DFT results

one Ta atom filling a single Zr vacancy 4.3 Å beneath the Si-terminated (021) facet of ZrSi2 (axes c < a < b) was studied in RPBE on rescaled rev-vdW-DF2 geometries (remark: the same calculation in rev-vdW-DF2 missed its lab check on pure metals), where its Ta_Zr defect formation energy with chemical potentials from solid Ta and solid Zr equals 1.00 eV and its E_segr from a like site at 4.6 Å depth to this site (negative if exothermic) equals -0.01 eV.
Within rev-vdW-DF2, Al/Sc-terminated Al3Sc(111) with one Al atom 4.9 Å below the surface replaced by Ge (remark: this method missed its lab check on pure metals) is found to have a Ge_Al defect formation energy with chemical potentials from solid Ge and solid Al of 0.00 eV.
Mo substituting for one Si atom at a depth of 0.5 Å in Si-terminated tetragonal WSi2(112) was studied in BEEF-vdW on rescaled rev-vdW-DF2 geometries (remark: the same calculation in rev-vdW-DF2 missed its lab check on pure metals), where its Mo_Si defect formation energy with chemical potentials from solid Mo and solid Si equals 1.34 eV and its E_segr from a like site at 4.4 Å depth to this site (negative if exothermic) equals -0.73 eV.
Cl-doped stepped Mo(321) (one dopant atom on the Mo site 0.7 Å below the surface) (chlorine relaxes away from the ideal site) was studied in BEEF-vdW on rescaled rev-vdW-DF2 geometries (remark: the same calculation in rev-vdW-DF2 missed its lab check on pure metals; run without spin, though it may be magnetic; metastable, as the impurity lies lower away from the site), where its substitution energy of Cl for Mo (Cl referenced to gas-phase HCl minus ½ H2, Mo to solid Mo) equals -0.65 eV and its E_segr from a like site at 4.0 Å depth to this site (negative if exothermic) equals -4.69 eV.
Within r2SCAN meta-GGA, Ni on Zr's site in amorphous Ni50Zr50 (mean over sites) (remark: not checked against measurements; a learned potential made the glass; only 2 sites gave a value) is found to have a substitutional energy with respect to bulk nickel and bulk zirconium of 0.27 eV.
Within RPBE on rescaled rev-vdW-DF2 geometries, Al-terminated γ-TiAl(110) with one Ti atom replaced by Ru at a depth of 4.2 Å (4-atom cell indexing) (remark: the same calculation in rev-vdW-DF2 missed its lab check on pure metals) is found to have a Ru_Ti defect formation energy with chemical potentials from solid Ru and solid Ti of -0.02 eV.
Al-terminated θ-CuAl2(001) with one Cu atom 1.0 Å below the surface replaced by Rh was studied in r²SCAN+rVV10 on rescaled rev-vdW-DF2 geometries (remark: the same calculation in rev-vdW-DF2 missed its lab check on pure metals), where its Rh_Cu defect formation energy with chemical potentials from solid Rh and solid Cu equals -1.95 eV and its E_segr from a like site at 3.5 Å depth to this site (negative if exothermic) equals -0.18 eV.
Within rev-vdW-DF2, a single Ti-for-Pt substitution in the uppermost atomic plane of Pt(111) (remark: this method missed its lab check on pure metals) is found to have a Ti_Pt defect formation energy with chemical potentials from solid Ti and solid Pt of -3.12 eV and an E_segr from a like site at 4.6 Å depth to this site (negative if exothermic) of 0.88 eV.
Within RPBE on r²SCAN geometries, substitutional molybdenum on an zirconium site in a-Ni50Zr50 (site average) (remark: not checked against measurements; a learned potential made the glass; only 2 sites gave a value) is found to have a substitutional energy with respect to bulk molybdenum and bulk zirconium of 0.81 eV.
Ru in place of one Rh atom 2.2 Å below the stepped Rh(211) surface was studied in rev-vdW-DF2 (remark: this method missed its lab check on pure metals), where its Ru_Rh defect formation energy with chemical potentials from solid Ru and solid Rh equals 0.00 eV and its E_segr from a like site at 4.5 Å depth to this site (negative if exothermic) equals -0.04 eV.
Within r²SCAN+rVV10 on rescaled rev-vdW-DF2 geometries, S in place of one Ni atom in the top plane of the ferromagnetic Ni(100) surface (sulfur relaxes away from the ideal site) (remark: the same calculation in rev-vdW-DF2 missed its lab check on pure metals) is found to have a substitutional incorporation energy of S from H2S gas, with H2 released and the displaced Ni placed in ferromagnetic solid Ni of -2.03 eV and an E_segr from a like site at 5.2 Å depth to this site (negative if exothermic) of -2.54 eV.
Within RPBE on rescaled rev-vdW-DF2 geometries, Ni/Si-terminated NiSi(111) with one Ni atom 1.7 Å below the surface replaced by Hf (axis convention b < a < c, Hf relaxes away from the substitutional site) (remark: the same calculation in rev-vdW-DF2 missed its lab check on pure metals; a host atom moved far off its site) is found to have a reaction energy for substituting Hf for Ni, consuming solid Hf and forming ferromagnetic solid Ni of 0.79 eV.
Within BEEF-vdW on rescaled rev-vdW-DF2 geometries, Mo in place of one Co atom 2.1 Å below the Al/Co-terminated CoAl(110) surface (remark: the same calculation in rev-vdW-DF2 missed its lab check on pure metals) is found to have a reaction energy for substituting Mo for Co, consuming solid Mo and forming ferromagnetic solid Co of 1.74 eV and an E_segr from a like site at 4.1 Å depth to this site (negative if exothermic) of -0.54 eV.
Within r2SCAN meta-GGA, substitutional lithium on an tungsten site in a-WN (site average) (remark: not checked against measurements; a learned potential made the glass) is found to have a substitutional energy with respect to bulk lithium and bulk tungsten of -0.98 eV.
bromine incorporated at one Al lattice site 1.1 Å beneath the Al3Ti(110) surface (Al-terminated) (bromine relaxes away from the ideal site) was studied in RPBE on rescaled rev-vdW-DF2 geometries (remark: the same calculation in rev-vdW-DF2 missed its lab check on pure metals), where its substitution energy of Br for Al (Br referenced to gas-phase HBr minus ½ H2, Al to solid Al) equals 1.02 eV and its E_segr from a like site at 4.0 Å depth to this site (negative if exothermic) equals -1.37 eV.
one W atom filling a single Ir vacancy 3.5 Å beneath the Si-terminated (011) facet of IrSi (indexed with b < a < c) was studied in r²SCAN+rVV10 on rescaled rev-vdW-DF2 geometries (remark: the same calculation in rev-vdW-DF2 missed its lab check on pure metals), where its W_Ir defect formation energy with chemical potentials from solid W and solid Ir equals 1.81 eV.